DFT results

1. PtP2O7 in P21/c, (010) surface, ending in half a plane of Pt over O, from the bulk band edges: r²SCAN EA 6.01 eV
2. trigonal ordered CdSe₀.₅S₀.₅ in P3m1, no. 156, (10-10) face, CdSe-terminated, with CdS beneath, from the bulk band edges: HSE EA 4.71 eV
3. rhombohedral NaMn(CN)₃ in R-3, no. 148, (01-12) face, N-terminated, with NaC beneath, from the bulk band edges: r²SCAN EA 5.01 eV
4. monoclinic Ga₂Si₂O₇ in P2₁/c, no. 14, (001) face, terminated by half a layer of O, with GaO beneath, from the bulk band edges: r²SCAN EA 4.63 eV